Simulation summary

* amorphous InGaZnO_x (In/Ga/Zn molar ratio 3/2/1), O atom (bonded to 1 In, 1 Ga and 1 Zn; 3.60 Å from the defect) at interstitial H (charge -1; as a hydroxyl; nearest metals Ga at 2.4 Å, In at 2.5 Å, In at 2.8 Å, In at 3.0 Å and In at 3.6 Å): LAK on r2SCAN geometries (remark: such values missed their lab check; a learned potential made the glass; it may ionize in a larger cell; metals trap two of the electrons, and in HSE06 such forms are almost never as stable as charge +1) C_Q (e²qQ/h) of ¹⁷O 4.99 MHz
* amorphous oxide of In and Ga in the atomic ratio 3:1, O atom (bonded to 3 In; 3.75 Å from the defect) at an O vacancy (charge +2; the missing O was bonded to 3 In and 1 Ga; nearest metals Ga at 2.0 Å, In at 2.3 Å, In at 2.7 Å, In at 2.8 Å and In at 3.1 Å): HSE06 on r2SCAN geometries (remark: such values missed their lab check; a learned potential made the glass) C_Q (e²qQ/h) of ¹⁷O 4.53 MHz